PBEsol gives tetragonal Pt<sub>4</sub>ZnGaSi (P4/mmm, no. 123) a computed VBM–CBM gap of 0.00 eV.

Boltzmann equation in PET-MAD, on a structure that the potential relaxed and DFT didn't predicts that NaTaWS4 (Pmma) (temperature: 300) has a relative weight of the Wigner coherence term in κ<sub>lat</sub> at 300 K (BTE with an ML interatomic potential) of 1 %, a MLIP-BTE ratio of four-phonon to total scattering for heat-conducting modes at T = 300 K of 10 % and a MFP below which phonons contribute 50% of κ<sub>lat</sub> at 300 K (ML potential, BTE) of 45.7 nm.